Computed values

Within PBE0-D3(BJ)//ωB97X-D3(BJ), the gas-phase dissociative electron attachment e⁻ + i-C3F7OCH3 → i-C3F7 + OCH3⁻ (parent molecule: heptafluoroisopropyl methyl ether) (remark: not checked against measurements) is found to have a thermodynamic energy threshold E_thr at 0 K of 2.25 eV.
the gas-phase dissociative electron attachment e⁻ + Ni(MeCp)(allyl) → Ni(allyl) + MeCp⁻ was studied in B2GP-PLYP-D3(BJ)//ωB97X-D3(BJ) (remark: not checked against measurements), where its thermodynamic energy threshold E_thr at 0 K equals 2.66 eV.
Within r2SCAN-D4//ωB97X-D3(BJ), the gas-phase dissociative ionization e⁻ + CH2(SiMe3)2 → (CH3)3SiCHSi(CH3)3 + H⁺ + 2 e⁻ (parent molecule: bis(trimethylsilyl)methane) (remark: not checked against measurements) is found to have a thermodynamic energy threshold E_thr at 0 K of 17.58 eV.
Cl⁺ fragment ion production via e⁻ + Zr(SiCl3)Cl3 → Zr(SiCl3)Cl2 + Cl⁺ + 2e⁻ in the gas phase was studied in PBE0-D3(BJ)//ωB97X-D3(BJ) (remark: not checked against measurements), where its thermodynamic energy threshold E_thr at 0 K equals 17.51 eV.
dissociative attachment (e + CrH → Cr + H⁻, gas phase) was studied in r2SCAN-D4//ωB97X-D3(BJ) (remark: not checked against measurements), where its thermodynamic energy threshold E_thr at 0 K equals 1.47 eV.
the gas-phase dissociative ionization e⁻ + GeMe3(NHtBu) → GeMe3⁺ + NHtBu + 2 e⁻ was studied in r2SCAN-D4//ωB97X-D3(BJ) (remark: not checked against measurements), where its thermodynamic energy threshold E_thr at 0 K equals 9.60 eV.
the gas-phase ion-pair formation e⁻ + SiF3(OPh) → SiF3⁻ + OPh⁺ + e⁻ was studied in PBE0-D3(BJ)//ωB97X-D3(BJ) (remark: not checked against measurements), where its thermodynamic energy threshold E_thr at 0 K equals 10.75 eV.
the gas-phase dissociative electron attachment e⁻ + Ta(NEt2)2 → Ta(NEt2)⁻ + NEt2 was studied in PBE0-D3(BJ)//ωB97X-D3(BJ) (remark: not checked against measurements), where its thermodynamic energy threshold E_thr at 0 K equals 3.63 eV.
the loss of O⁻ from WO(NH2)2 on gas-phase electron attachment to leave neutral W(NH2)2 was studied in ωB97M-V//ωB97X-D3(BJ) (remark: not checked against measurements; a ground state's spin is unsure), where its thermodynamic energy threshold E_thr at 0 K equals 6.53 eV.
the gas-phase dissociative electron attachment e⁻ + RhBr(CO) → RhBr⁻ + CO was studied in ωB97M-V//ωB97X-D3(BJ) (remark: not checked against measurements), where its thermodynamic energy threshold E_thr at 0 K equals 0.04 eV.
F⁺ fragment ion production via e⁻ + SnF4(OH2) → SnF3(OH2) + F⁺ + 2e⁻ in the gas phase was studied in ωB97M-V//ωB97X-D3(BJ) (remark: not checked against measurements), where its thermodynamic energy threshold E_thr at 0 K equals 22.12 eV.
Within PBE0-D3(BJ)//ωB97X-D3(BJ), the gas-phase dissociative electron attachment e⁻ + InH2(NMe3) → InH(NMe3) + H⁻ (remark: not checked against measurements) is found to have a thermodynamic energy threshold E_thr at 0 K of 1.05 eV.
the gas-phase dissociative ionization e⁻ + SiF3(NHMe) → SiF3 + NHMe⁺ (rearranged) + 2 e⁻ was studied in B2GP-PLYP-D3(BJ)//ωB97X-D3(BJ) (remark: not checked against measurements), where its thermodynamic energy threshold E_thr at 0 K equals 10.72 eV.
Within CCSD(T)//ωB97X-D3(BJ), the gas-phase dissociative ionization e⁻ + YMe2 → YMe + CH3⁺ + 2 e⁻ (remark: not checked against measurements) is found to have a thermodynamic energy threshold E_thr at 0 K of 12.05 eV.
the gas-phase electron-impact dissociative ionization Co(CO)(NO)(OH2) + e⁻ → H2O⁺ + Co(CO)(NO) + 2e⁻ was studied in CCSD(T)//ωB97X-D3(BJ) (remark: not checked against measurements; some of this molecule's thresholds have a large triples correction), where its thermodynamic energy threshold E_thr at 0 K equals 13.51 eV.
Within r2SCAN-D4//ωB97X-D3(BJ), electron-impact ion-pair formation from gas-phase TeOBr2 giving TeOBr⁺ and Br⁻ (remark: not checked against measurements) is found to have a thermodynamic energy threshold E_thr at 0 K of 7.83 eV.
the gas-phase ion-pair formation e⁻ + IrMeF2 → IrMeF⁺ (rearranged) + F⁻ + e⁻ was studied in PBE0-D3(BJ)//ωB97X-D3(BJ) (remark: not checked against measurements), where its thermodynamic energy threshold E_thr at 0 K equals 9.89 eV.
the gas-phase dissociative ionization e⁻ + SiMe2(NC4H8) → SiMe(NC4H8)⁺ + CH3 + 2 e⁻ (ligand: pyrrolidino) was studied in r2SCAN-D4//ωB97X-D3(BJ) (remark: not checked against measurements), where its thermodynamic energy threshold E_thr at 0 K equals 9.27 eV.
Within r2SCAN-D4//ωB97X-D3(BJ), the gas-phase dissociative ionization e⁻ + Ru(acac)3 → Ru(acac)2 + acac⁺ (rearranged) + 2 e⁻ (acac: acetylacetonato) (remark: not checked against measurements) is found to have a thermodynamic energy threshold E_thr at 0 K of 11.80 eV.
the gas-phase dissociative ionization e⁻ + InMe(PH3) → InMe + PH3⁺ + 2 e⁻ was studied in PBE0-D3(BJ)//ωB97X-D3(BJ) (remark: not checked against measurements), where its thermodynamic energy threshold E_thr at 0 K equals 9.89 eV.
Within B2GP-PLYP-D3(BJ)//ωB97X-D3(BJ), the gas-phase dissociative electron attachment e⁻ + NiPr → iPr⁻ + N (parent molecule: isopropylnitrene) (remark: not checked against measurements) is found to have a thermodynamic energy threshold E_thr at 0 K of 3.35 eV.
the H-loss channel forming PBr2⁻ in DEA to gaseous PHBr2 was studied in PBE0-D3(BJ)//ωB97X-D3(BJ) (remark: not checked against measurements), where its thermodynamic energy threshold E_thr at 0 K equals 1.21 eV.
Within r2SCAN-D4//ωB97X-D3(BJ), the gas-phase dissociative ionization e⁻ + GaHF → GaH⁺ + F + 2 e⁻ (remark: not checked against measurements) is found to have a thermodynamic energy threshold E_thr at 0 K of 12.60 eV.
Within CCSD(T)//ωB97X-D3(BJ), the gas-phase dissociative ionization e⁻ + Sc(vinyl)Cl2 → ScCl2⁺ + C2H3 + 2 e⁻ (remark: not checked against measurements) is found to have a thermodynamic energy threshold E_thr at 0 K of 10.81 eV.